Calculated properties

At the HSE06@PBE level, the (11-20) surface of Zn2SSe (R3m) (3.9 Å film) shows a VBM depth below vacuum of 6.69 eV.
According to DFT-PBEsol, the (010) surface of HfFeSi (Pnma) (7.9 Å thick layer) (remark: doubtful) has an average nearest-neighbor distance ⟨d$_{NN}$⟩ of 2.387 Å, a film thickness measured between the outermost atomic centers of 6.172 Å and a min. internuclear distance of 2.270 Å.